First-principles data

ThRuHg (space group Cmcm, No. 63) / r²SCAN / resistivity times mean free path along worst axis: 31.3 ×10⁻¹⁶ Ω m²
V$_2$CuAl (space group P2$_1$/m, No. 11) / r²SCAN / resistivity times mean free path along worst axis: 30.9 ×10⁻¹⁶ Ω m²
TiNiSi-type HoPdAl / r²SCAN / resistivity times mean free path along worst axis: 26.8 ×10⁻¹⁶ Ω m²
V2MoB2 (space group P4/mbm) / r²SCAN / resistivity times mean free path along worst axis: 17.2 ×10⁻¹⁶ Ω m²
Sc$_3$HfZn$_2$ (space group P4/mmm, No. 123) / r²SCAN / resistivity times mean free path along worst axis: 31.6 ×10⁻¹⁶ Ω m²
Zr$_2$O (space group P$\bar{3}$1m, No. 162) / r²SCAN / resistivity times mean free path along worst axis: 43.6 ×10⁻¹⁶ Ω m²
AuSnIrSe$_3$ (space group Cmcm, No. 63) / r²SCAN / resistivity times mean free path along worst axis: 55.0 ×10⁻¹⁶ Ω m²
La$_2$ZnGa$_7$ (space group P$\bar{4}$m2, No. 115) / r²SCAN / resistivity times mean free path along worst axis: 36.6 ×10⁻¹⁶ Ω m²
MgZn$_2$Al (space group P4/mmm, No. 123) / r²SCAN / resistivity times mean free path along worst axis: 8.30 ×10⁻¹⁶ Ω m²
SrMgAuZn2 (space group Imm2) / r²SCAN / resistivity times mean free path along worst axis: 14.6 ×10⁻¹⁶ Ω m²
Ba$_2$Au$_3$Zn$_6$ (space group P$\bar{6}$2m, No. 189) / r²SCAN / resistivity times mean free path along worst axis: 22.7 ×10⁻¹⁶ Ω m²
SrPt4Zn8 (space group I4/mmm) / r²SCAN / resistivity times mean free path along worst axis: 19.1 ×10⁻¹⁶ Ω m²
Mn$_2$Al$_5$ (space group C2/m, No. 12) / r²SCAN / resistivity times mean free path along worst axis: 26.4 ×10⁻¹⁶ Ω m²
Ca4ZrPd5 (space group P4/mmm) / r²SCAN / resistivity times mean free path along worst axis: 38.9 ×10⁻¹⁶ Ω m²
CrRuSb$_6$ (space group C2/m, No. 12) / r²SCAN+rVV10 / resistivity times mean free path along worst axis: 59.4 ×10⁻¹⁶ Ω m² / spin polarisation of current: -2 %
Hf$_3$Se$_4$ (space group P6$_3$/m, No. 176) / r²SCAN / resistivity times mean free path along worst axis: 80.2 ×10⁻¹⁶ Ω m²
Sr$_2$IrPd$_3$Ga$_4$ (space group P$\bar{4}$m2, No. 115) / r²SCAN / resistivity times mean free path along worst axis: 28.9 ×10⁻¹⁶ Ω m²
Y$_2$PdSi (space group Amm2, No. 38) / r²SCAN / resistivity times mean free path along worst axis: 70.8 ×10⁻¹⁶ Ω m²
TaGeSi (space group P3212) / r²SCAN / resistivity times mean free path along worst axis: 18.4 ×10⁻¹⁶ Ω m²
Ti$_5$SiB$_2$ (space group I4/mcm, No. 140) / r²SCAN / resistivity times mean free path along worst axis: 22.0 ×10⁻¹⁶ Ω m² / spin polarisation of current: 34 %
Na$_3$Au$_2$Sn$_4$ (space group C2/m, No. 12) / r²SCAN / resistivity times mean free path along worst axis: 80.8 ×10⁻¹⁶ Ω m²
Mg$_4$RhBi (space group C2/c, No. 15) / r²SCAN / resistivity times mean free path along worst axis: 60.8 ×10⁻¹⁶ Ω m²
NiV2Se5 (space group Cmcm) / r²SCAN+rVV10 / resistivity times mean free path along worst axis: 349 ×10⁻¹⁶ Ω m²
Ba$_4$Au (space group Cm, No. 8) / r²SCAN / resistivity times mean free path along worst axis: 71.3 ×10⁻¹⁶ Ω m² / spin polarisation of current: 44 %
Ti$_2$NbMn (space group P4/mmm, No. 123) / r²SCAN / resistivity times mean free path along worst axis: 16.9 ×10⁻¹⁶ Ω m²
Ag2Au4Zn5 (space group P2/m) / r²SCAN / resistivity times mean free path along worst axis: 19.2 ×10⁻¹⁶ Ω m²
IrPt$_3$ (space group R$\bar{3}$m, No. 166) / r²SCAN / resistivity times mean free path along worst axis: 5.21 ×10⁻¹⁶ Ω m²
Ba$_4$CaAl$_5$Sn (space group P$\bar{6}$m2, No. 187) / r²SCAN / resistivity times mean free path along worst axis: 88.0 ×10⁻¹⁶ Ω m²
Sr$_2$Ag$_4$Sb$_3$As (space group P$\bar{4}$m2, No. 115) / r²SCAN+rVV10 / resistivity times mean free path along worst axis: 110 ×10⁻¹⁶ Ω m²
Mo2Pd4Pt3 (space group P-1) / r²SCAN / resistivity times mean free path along worst axis: 19.2 ×10⁻¹⁶ Ω m²
Pd$_2$InGa (space group P4/mmm, No. 123) / r²SCAN / resistivity times mean free path along worst axis: 11.5 ×10⁻¹⁶ Ω m²
HfNbMn (space group Imma) / r²SCAN / resistivity times mean free path along worst axis: 33.9 ×10⁻¹⁶ Ω m²